First-principles data

crystal & space group & system & method & remark & surface energy [J/m²] \\
\hline
SnGe2SeTe2 & P3m1 & (11-20) surface, 8.3 Å film & DFT (PBE) & doubtful: it includes the strain energy of another functional's geometry & 0.20 \\
PbCdSSe & #160 & (11$\bar{2}$0) surface, 6.3 Å thin film & BLYP & doubtful: it includes the strain energy of another functional's geometry & 0.22 \\